| crystal | symmetry | theory | result |
|---|---|---|---|
| Rb2HgAcF8 | P-1 | DFT (r2SCAN) | electric field gradient Vzz at Hg 14.7 ×10²¹ V/m²; EFG asymmetry parameter η at the Hg site 1 |
| orthorhombic AlLa₂Si | Amm2, #38 | DFT (r2SCAN) | electric field gradient Vzz at Al 1.31 ×10²¹ V/m²; EFG asymmetry parameter η at the Al site 0.49; Al quadrupolar coupling constant CQ (absolute value) 4.64 MHz; highest Al NQR frequency 1.34 MHz; electric field gradient Vzz at Si -1.13 ×10²¹ V/m²; EFG asymmetry parameter η at the Si site 0.79 |
| monoclinic Ag₂RhSr₈ | C2/m, #12 | r2SCAN+rVV10 | electric field gradient Vzz at Rh -1.78 ×10²¹ V/m²; EFG asymmetry parameter η at the Rh site 0.20; electric field gradient Vzz at Ag 4.81 ×10²¹ V/m²; EFG asymmetry parameter η at the Ag site 0.45 |
| rhombohedral Cu₂PtPdSc₄ | R-3m, #166 | DFT (r2SCAN) | electric field gradient Vzz at Pt 1.16 ×10²¹ V/m²; EFG asymmetry parameter η at the Pt site 0.00 |
| orthorhombic AuNi₃Y₄ | Pmm2, #25 | DFT (r2SCAN) | electric field gradient Vzz at Au 21.0 ×10²¹ V/m²; EFG asymmetry parameter η at the Au site 0.83; Au quadrupolar coupling constant CQ (absolute value) 278 MHz; highest Au NQR frequency 154 MHz |
| monoclinic Au₂IrLa₄ | C2/m, #12 | DFT (r2SCAN) | electric field gradient Vzz at Ir 20.6 ×10²¹ V/m²; EFG asymmetry parameter η at the Ir site 0.28; Ir quadrupolar coupling constant CQ (absolute value) 406 MHz; highest Ir NQR frequency 206 MHz; electric field gradient Vzz at Au 25.6 ×10²¹ V/m²; EFG asymmetry parameter η at the Au site 0.54 |
| monoclinic PtCa₂Ge₃ | Cm, #8 | DFT (r2SCAN) | electric field gradient Vzz at Pt -6.93 ×10²¹ V/m²; EFG asymmetry parameter η at the Pt site 0.87 |
| tetragonal Sn₄Zn₃PtSr₂ | P-4m2, #115 | DFT (r2SCAN) | electric field gradient Vzz at Pt -4.03 ×10²¹ V/m²; EFG asymmetry parameter η at the Pt site 0.00 |
| tetragonal GaIr₂Ta₂Sb | I-42d, #122 | DFT (r2SCAN) | electric field gradient Vzz at Ir -11.4 ×10²¹ V/m²; EFG asymmetry parameter η at the Ir site 0.90 |
| monoclinic BiZnSr₃ | C2/m, #12 | r2SCAN+rVV10 | electric field gradient Vzz at Zn 3.00 ×10²¹ V/m²; EFG asymmetry parameter η at the Zn site 0.75; Zn quadrupolar coupling constant CQ (absolute value) 8.85 MHz; highest Zn NQR frequency 2.44 MHz; electric field gradient Vzz at Bi 13.7 ×10²¹ V/m²; EFG asymmetry parameter η at the Bi site 0.52 |
| LaPt3Au2 | P6/mmm | DFT (r2SCAN) | electric field gradient Vzz at Au -32.0 ×10²¹ V/m²; EFG asymmetry parameter η at the Au site 0.00; Au quadrupolar coupling constant CQ (absolute value) 423 MHz; highest Au NQR frequency 212 MHz |
| Pd3Ag4Au2 | C2/m | DFT (r2SCAN) | electric field gradient Vzz at Au -4.40 ×10²¹ V/m²; EFG asymmetry parameter η at the Au site 0.61; Au quadrupolar coupling constant CQ (absolute value) 58.2 MHz; highest Au NQR frequency 30.8 MHz |
| tetragonal Au₂Ni | I4/mmm, #139 | DFT (r2SCAN) | electric field gradient Vzz at Au 2.66 ×10²¹ V/m²; EFG asymmetry parameter η at the Au site 0.16 |
| MoNi2Pt2 | C2/m | DFT (r2SCAN) | electric field gradient Vzz at Pt -7.83 ×10²¹ V/m²; EFG asymmetry parameter η at the Pt site 0.43 |
| Ti2PtAl | Immm | DFT (r2SCAN) | electric field gradient Vzz at Pt -21.0 ×10²¹ V/m²; EFG asymmetry parameter η at the Pt site 0.92 |
| La2Mg4IrPd | Amm2 | DFT (r2SCAN) | electric field gradient Vzz at Ir -26.6 ×10²¹ V/m²; EFG asymmetry parameter η at the Ir site 0.98; Ir quadrupolar coupling constant CQ (absolute value) 525 MHz; highest Ir NQR frequency 302 MHz |